First-principles data

Within HSE06, WNi$_{6}$Zn in P4/mmm, No. 123 (-1% (001) biaxial strain) is found to have a mean atomic volume of 11.2 Å^3/atom.
Within rVV10, YSc3S6 in Cm is found to have a compression modulus of 40 GPa.
Within HSE06, W$_{2}$Ru$_{3}$Al$_{3}$ in P$\bar{6}$m2, No. 187 (constrained to the W$_{2}$Ru$_{3}$Ir$_{3}$ lattice) is found to have a computed bandgap of 0.00 eV.
In$_{3}$SbTe$_{2}$ in Immm, No. 71 (constrained to the Sc$_{3}$SbTe$_{2}$ lattice) was studied in OFR2, where its DOS within ~0.2 eV of E$_{F}$ equals 0.262 states/eV per atom.